Computed values

| Compound | Space group | Case | Method | Remark | Formation energy from the elements [eV per atom] |
|---|---|---|---|---|---|
| VCrGaC | P3m1 | P3m1 order with 17% unlike pairs | MACE-MPA-0 (machine-learned potential) | - | -0.36 |
| orthorhombic VMnIrCo | Pmmm, #47 | - | DFT-LDA | - | -0.30 |
| tetragonal WCo<sub>8</sub> | I4/mmm, #139 | - | DFT (PBEsol) | - | 0.03 |
| trigonal MgGeZn<sub>4</sub>O<sub>6</sub> | P3, #143 | - | DFT (PBEsol) | - | -1.59 |
| orthorhombic Pt<sub>5</sub>Cu<sub>2</sub>Al<sub>7</sub> | Cmmm, #65 | - | BLYP | doubtful: it includes the strain energy of another functional's geometry | -0.71 |
| tetragonal ordered PtIn<sub>0.75</sub>Ga<sub>0.25</sub> | I4/mmm, #139 | - | DFT-LDA | doubtful: it includes the strain energy of another functional's geometry | -0.40 |
| hexagonal ordered Ta<sub>0.375</sub>Nb<sub>0.625</sub>N | P-6m2, #187 | P-6m2 ordering, 19% unlike pairs | DFT (r2SCAN) | - | -1.37 |
| orthorhombic ordered W<sub>0.5</sub>Mo<sub>0.5</sub>Se<sub>2</sub> | Cmm2, #35 | - | vdW-DF-cx | doubtful: it includes the strain energy of another functional's geometry | -0.62 |
| MoMn3S4 | P-43m | - | SOGGA | doubtful | -0.46 |
| monoclinic InAl<sub>3</sub>BN<sub>5</sub> | Cm, #8 | - | DFT (PBEsol) | - | -0.98 |
| rhombohedral BaMgF<sub>2</sub> | R-3m, #166 | - | DFT (r2SCAN) | - | -2.88 |
| Mg5STe4 | Imm2 | - | DFT (PBEsol) | - | -0.92 |
| tetragonal Pb<sub>4</sub>V<sub>3</sub>O<sub>10</sub> | I4/mmm, #139 | - | DFT (r2SCAN) | - | -2.00 |
| trigonal HfTa<sub>2</sub>S<sub>2</sub>Se<sub>4</sub> | P3m1, #156 | - | MACE-MPA-0 (machine-learned potential) | doubtful: it includes the strain energy of another functional's geometry | -1.00 |
| tetragonal LuBiO<sub>4</sub> | I4<sub>1</sub>/amd, #141 | - | DFT (r2SCAN) | - | -2.01 |
| orthorhombic HAlS<sub>2</sub> | Pmn2<sub>1</sub>, #31 | - | r2SCAN+D3(BJ) | - | -0.90 |
| rhombohedral Ca<sub>4</sub>Pd<sub>2</sub>Au | R-3m, #166 | - | DFT (r2SCAN) | - | -0.64 |
| tetragonal MgHfZrAg | P4mm, #99 | - | DFT (PBEsol) | - | -0.12 |
| orthorhombic ordered Hf<sub>1.5</sub>Ti<sub>0.5</sub>Fe | Amm2, #38 | - | rVV10 | doubtful: it includes the strain energy of another functional's geometry | -0.13 |
| rhombohedral H<sub>4</sub>SnNBr<sub>3</sub> | R3, #146 | - | LAK | - | -0.75 |
| Al4Nb3C6 | R-3m | - | SOGGA11 | - | -0.59 |
| monoclinic Sb<sub>7</sub>O<sub>5</sub>F<sub>11</sub> | C2, #5 | - | SevenNet-l3i5 (machine-learned potential) | - | -2.02 |
| trigonal CaMgCu<sub>2</sub>Al<sub>2</sub> | P-3m1, #164 | - | DFT (r2SCAN) | - | -0.23 |
| orthorhombic Fe<sub>3</sub>Co<sub>3</sub>Pt<sub>2</sub> | Pmm2, #25 | - | MACE-MPA-0 (machine-learned potential) | - | -0.03 |
| stannite Cu<sub>2</sub>HgGeS<sub>4</sub> | - | - | PET-OMat-S (machine-learned potential) | - | -0.29 |
| tetragonal LiO<sub>2</sub>Cl | P4<sub>2</sub>/ncm, #138 | - | PBEsol+D3 | doubtful: it relaxed to a cell whose proportions differ from the given one's by over 8% | -0.93 |
| cubic Ni<sub>7</sub>Mg | Fm-3m, #225 | - | DFT (PBEsol) | - | -0.02 |
| cubic Hf<sub>4</sub>NiPd<sub>7</sub>Al<sub>4</sub> | P-43m, #215 | - | hybrid DFT (HSE06) | - | -0.91 |
| orthorhombic CoPtNi<sub>2</sub>Si<sub>4</sub> | Amm2, #38 | Amm2 ordering, 60% unlike pairs | DFT (PBEsol) | doubtful: it relaxed to a cell whose proportions differ from the given one's by over 8% | -0.41 |
| hexagonal Sc<sub>5</sub>In<sub>3</sub> | P6<sub>3</sub>/mcm, #193 | - | DFT (r2SCAN) | doubtful: it includes the strain energy of another functional's geometry | -0.47 |
| monoclinic ordered Si<sub>0.125</sub>Ge<sub>0.875</sub> | Cm, #8 | - | AM05 | - | 0.02 |
| NiSb2Se6 | C2/m | - | hybrid DFT (HSE06) | doubtful: it includes the strain energy of another functional's geometry | -0.08 |